{"compound": "CdAuBaGe2", "space_group": "No. 119", "method": "SCAN+rVV10", "cell volume per atom [Å3/atom]": 22.9}
{"compound": "CrGe2", "space_group": "P6222", "system": "on the lattice of CrSi2", "method": "SevenNet-l3i5 (machine-learned potential)", "frequency of the lowest Γ-point optical mode (negative values denote imaginary frequencies) [cm^-1]": 106.4}